| formula | space group | theory | remark | energy relative to competing phases [meV atom⁻¹] |
|---|---|---|---|---|
| hexagonal AuInO<sub>2</sub> | P6<sub>3</sub>/mmc | DFT (r2SCAN) | with spin-orbit coupling | 41 |
| CdSn2As2 | R-3m | r²SCAN+rVV10 | with spin-orbit coupling | 43 |
| SrAg2Bi2 | P4/nmm | DFT (r2SCAN) | with spin-orbit coupling | 63 |
| Ag2 S3 Sn1 Te1 Zn1 | #8 | hybrid DFT (HSE06) | with spin-orbit coupling | 51 |
| TiSn2O4 | P42/mbc | r²SCANh | with spin-orbit coupling | 42 |